Si(100)-2×1 saturated with coadsorbed NH2 and H (one pair per dimer, all NH2 on one side of the row), reaction N-H* + BCl3 → N-BCl2* + HCl (first ligand exchange), 1.18 nm² supercell
functional: transition-state theory on r2SCAN+rVV10
remark: this method missed its lab check on barriers; the products lie above the transition state
decadic logarithm of the unimolecular rate constant (s⁻¹) for reaction of the adsorbed complex at 100 °C: 9.2
decadic logarithm of the unimolecular rate constant (s⁻¹) for reaction of the adsorbed complex at 200 °C: 9.9
decadic logarithm of the unimolecular rate constant (s⁻¹) for reaction of the adsorbed complex at 300 °C: 10.4
decadic logarithm of the unimolecular rate constant (s⁻¹) for reaction of the adsorbed complex at 400 °C: 10.7

otherwise clean Si(001)-(2×1) with all first-layer atoms being Ge, reaction Si2H5* → SiH2* + SiH3* (decomposition of an adsorbed fragment; the group's SiH3 moves to a surface Ge atom that is three or more bonds from its site, and its Si atom bonds to a surface Ge atom that is two bonds from its site) at the two atoms of one dimer (Ge-Si2H5 and Ge-H), 2.36 nm² surface cell
functional: transition-state theory on RPBE//r2SCAN+rVV10
remark: r2SCAN+rVV10 missed its lab check on barriers; a lower path may exist; a state with two lone dangling bonds may have a lower, spin-polarized form
log10(k/s⁻¹) at 400 °C: -5.7
log10(k/s⁻¹) at 600 °C: -1.5
log10(k/s⁻¹) at 800 °C: 1.2
log10(k/s⁻¹) at 1000 °C: 3.0

hydroxylated low-cristobalite SiO2(101) with 4.9 non-geminal silanols per nm², etch step (*O)2SiF2 + HF(g) + HF(g) → (*O)SiF3 + *OH + HF(g) (HF breaking the Si-O back bond, with a second HF as the proton's relay; once the site has reacted with 1 HF), 1.63 nm² surface cell
functional: transition-state theory on RPBE//r2SCAN+rVV10
remark: r2SCAN+rVV10 missed its lab check on barriers; a higher saddle may lie on the way
common logarithm of the elementary-step rate constant in s⁻¹ at 25 °C, referenced to the adsorbed state: -15.4
common logarithm of the elementary-step rate constant in s⁻¹ at 250 °C, referenced to the adsorbed state: -3.9
common logarithm of the elementary-step rate constant in s⁻¹ at 600 °C, referenced to the adsorbed state: 2.2

Ge(111), with one H on each top Ge atom, reaction Ge-H* + HfCl4 → Ge-HfCl3* + HCl (ligand exchange on a hydrogen-ended surface), 1.25 nm² cell
functional: transition-state theory on HSE06-D3(BJ)//r2SCAN+rVV10
remark: not checked against measurements
log k (base 10, s⁻¹) referenced to the adsorbed state, T = 300 °C: -2.2
log k (base 10, s⁻¹) referenced to the adsorbed state, T = 400 °C: 0.0

otherwise H-covered 4H-SiC(000-1), reaction C2H5* → H* + C2H4(g) (β-hydride elimination; the group's β H atom goes to the C atom that bore the alkyl) at two neighbouring top atoms (C-C2H5 and C-H), 0.98 nm² cell
functional: transition-state theory on RPBE//r2SCAN+rVV10
remark: not checked against measurements; a lower path may exist
log10(k/s⁻¹) at 1100 °C: 1.7
log10(k/s⁻¹) at 1350 °C: 3.8
log10(k/s⁻¹) at 1600 °C: 5.3